Si-CH3-terminated amorphous SiO2 (4.1 groups per nm²), reaction RuCp2 → Ru(C5H5)* + C5H5* (opening one of the surface's Si-O bonds; RuCp2 = bis(cyclopentadienyl)ruthenium), surface cell area 1.45 nm²; HSE06-D3(BJ)//r2SCAN+rVV10 (remark: not checked against measurements; may include the release of crowding strain; one patch of a glass that a learned potential made; the slab may have a lower form); reaction energy (from the separated reactants to the adsorbed products) 3.73 eV
bare Cu(111), reaction CoCp(CO)2 → Co(C5H5)(CO)* + CO* (CoCp(CO)2 = dicarbonyl(cyclopentadienyl)cobalt) at a full inhibitor layer of acetylacetone (enol) (bound by Hacac → C5H7O2* + ½ H2; 2.7 per nm²), 1.48 nm² cell, gas at 10 Pa; transition-state theory on r2SCAN+rVV10 (remark: not checked against measurements; a higher saddle may lie on the way; the inhibitors move aside, over an unknown barrier; with estimated vibrations); Arrhenius activation energy of the reaction from the adsorbed state (250 °C) 0.25 eV; log10 of the prefactor of the reaction from the adsorbed state in s⁻¹ (250 °C) 13.1; log10 of the rate constant of the reaction from the adsorbed state in s⁻¹ (250 °C) 10.7; log10 of the reverse rate constant in s⁻¹ (250 °C) 8.9; log10 of the forward rate per site in s⁻¹, ignoring the reverse reaction (250 °C) 4.0
amorphous HfO2 with 6.7 OH per nm², HfCl4 adsorbed on a full inhibitor layer of butyl(dimethylamino)dimethylsilane (bound by SiMe2(nBu)(NMe2) + H* → SiC6H15* + C2H7N; 2.5 per nm²), less one molecule per cell,, 1.19 nm² cell; r2SCAN+rVV10 (remark: not checked against measurements; includes a rearrangement of the surface; one patch of a glass that a learned potential made); molecular adsorption energy (negative if bound) -1.65 eV
clean Ru(0001), HfCl4 adsorbed on a full inhibitor layer of p-toluidine (bound by toluidine → C7H8N* + ½ H2; 1.9 per nm²), less one molecule per cell,, supercell area 1.57 nm², p_gas = 10 Pa; transition-state theory on optB88-vdW//r2SCAN+rVV10 (remark: not checked against measurements; with estimated vibrations); log10 of the equilibrium fractional coverage by the intact molecule, ignoring reactions (250 °C) 0.0
bare TiN(100) surface, reaction C3H7Cl2Si* + H2 → C3H8Cl2Si + H* at a full inhibitor layer of trichloro(propyl)silane (bound by Si(nPr)Cl3 → SiC3H7Cl2* + Cl*; 1.7 per nm²), supercell area 1.78 nm², p_gas = 10 Pa; transition-state theory on r2SCAN+rVV10 (remark: this method missed its lab check on layers' densities and losses); log10 of the rate constant of desorption of the gaseous product in s⁻¹ (250 °C) 4.1; log10 of the reaction probability per collision (250 °C) -16.0
clean W(110), reaction [C6H5N]H* + SiH(NMe2)3 → [C6H5N]SiH(NMe2)2* + HNMe2 (SiH(NMe2)3 = tris(dimethylamino)silane) at a full inhibitor layer of aniline (bound by aniline → C6H6N* + ½ H2; 2.7 per nm²), surface cell area 1.48 nm²; rev-vdW-DF2//r2SCAN+rVV10 (remark: not checked against measurements); transition-state energy (relative to the separated reactants) 1.25 eV; activation barrier (from the adsorbed state) 1.98 eV; reaction energy (from the separated reactants to the adsorbed products) -0.07 eV; reaction energy (from the separated reactants to the separated products) 0.26 eV